DFT results

Hf3Zn3N (Fd-3m), Ta substituting for Hf, 1 in 12 | vdW-DF | density of states N(E) averaged over approximately EF ± 0.4 eV: 0.580 states/eV per atom
HfNi3Ge2 (P63/mmc), neutral Hf vacancy, 36-atom cell | r2SCAN+rVV10 | density of states N(E) averaged over approximately EF ± 0.4 eV: 0.570 states/eV per atom
Mg₂Ir₂Si (C2/m), Ag_Ir defect, substituted fraction x = 1/12 | DFT (r2SCAN) | density of states N(E) averaged over approximately EF ± 0.4 eV: 0.347 states/eV per atom
SrGa6 (P4/mmm) | PBEsol+D3 | density of states N(E) averaged over approximately EF ± 0.4 eV: 0.306 states/eV per atom
MgYPd (P6̄2m), Ag_Mg defect, substituted fraction x = 1/9 | DFT (r2SCAN) | density of states N(E) averaged over approximately EF ± 0.4 eV: 0.693 states/eV per atom
Zr₃S₂Te₄ (R3) | r2SCAN+D3(BJ) | density of states N(E) averaged over approximately EF ± 0.4 eV: 0.198 states/eV per atom
RuPt2 (I4/mmm), neutral Ru vacancy, 27-atom cell | DFT (r2SCAN) | density of states N(E) averaged over approximately EF ± 0.4 eV: 1.186 states/eV per atom
C15 PuIr₂ | optPBE-vdW | density of states N(E) averaged over approximately EF ± 0.4 eV: 2.124 states/eV per atom | spin polarization near the Fermi level: 73.06 % | largest local spin magnetic moment μ_spin: 4.989 Bohr magnetons
MnPdNiGa (I4̄m2), Si_Ga defect, 20% Si doping | DFT (PBEsol) | density of states N(E) averaged over approximately EF ± 0.4 eV: 0.519 states/eV per atom | spin polarization near the Fermi level: -19.82 % | total spin moment ms of the cell: 20.56 Bohr magnetons | largest local spin magnetic moment μ_spin: 3.527 Bohr magnetons
Ta₁₆Cu₂Au₂Al₃Ga (I422) | DFT (r2SCAN) | density of states N(E) averaged over approximately EF ± 0.4 eV: 0.615 states/eV per atom | mixing energy relative to Ta₈CuAuGa₂ and Ta₈CuAuAl₂ in the P422 structure: -5.100 meV per atom
Ba₅Sn₂Bi (I4/mcm), V_Sn⁰ defect, 32-atom supercell | hybrid DFT (HSE06) | density of states N(E) averaged over approximately EF ± 0.4 eV: 0.483 states/eV per atom
Hf4AgPd3Cu4 (I4mm) | hybrid DFT (HSE06) | density of states N(E) averaged over approximately EF ± 0.4 eV: 0.322 states/eV per atom | mixing energy relative to HfPdCu and HfAgCu in the P4/mmm structure: -18.38 meV per atom